Simulation summary

crystal; symmetry; theory; computed Eg [eV]
tetragonal Cs2SnBrF5; #107; HSE; 5.3
Cs2Cu(SH)S; P21/m; HSE; 2.5